At the r2SCAN shifted to the HSE06 gap level, LiTlSeO₄ (P6₃) shows a long-wavelength refractive index of 1.78, an ε_inf of 3.18, an optical constant n at 589 nm of 1.82, a Δn(λ → ∞) of 0.004, a birefringence (λ = 589 nm) of 0.004 and an Abbe no. of 34.
According to r2SCAN meta-GGA, intermetallic Y₂CuAg (P4/mmm) has a real dielectric function ε_1(633 nm) of -3.5 and an absorptive part ε_2 of the complex permittivity for 633 nm light of 6.6.
At the r2SCAN+U level, Na₂Mn(AsO₄)(CO₃) (P2₁/m) shows an electron effective mass m* of 1.80 m0.
According to r2SCAN meta-GGA, strontium palladium gold antimonide (Sr₂Pd₄AuSb₃) (P4̄m2) has an average QTAIM atomic volume of Sr of 19.3 Å^3, an average QTAIM atomic volume of Pd of 22.0 Å^3, an average QTAIM atomic volume of Au of 24.1 Å^3 and an average QTAIM atomic volume of Sb of 25.8 Å^3.
At the r2SCAN meta-GGA level, intermetallic Zr₅Cu₄Al (P4/mmm) shows an unscreened free-electron (Drude) plasma energy of 3.19 eV, a minimum unscreened plasma energy over polarizations of 3.05 eV, a lowest bulk plasmon energy of 14.37 eV, a −Re(ε)/Im(ε) at a wavelength of 633 nm of 0.12, an opaque-surface solar absorptance α_sol of 42 % and a visible light transmittance of a 10 nm film of 27 %.
According to r2SCAN meta-GGA, intermetallic CaLaPd₄Sn₂ (P6̄m2) has an average Bader charge of Ca of 1.41 e, an average Bader charge of La of 1.59 e, an average Bader charge of Pd of -0.82 e and an average Bader charge of Sn of 0.14 e.
According to r2SCAN meta-GGA, BaMgPdZn2 (Imm2) has an abs. cross section per particle volume (small sphere in water, 400–700 nm) of 26 μm²/μm³ and an abs. cross section per particle volume (small sphere in water, 700–1350 nm) of 3.7 μm²/μm³.
At the r2SCAN meta-GGA level, SrZnPdF6 (P312) shows an onset of opposite-spin states below the top of the valence band of 0.41 eV and an onset of opposite-spin states above the bottom of the conduction band of 1.75 eV.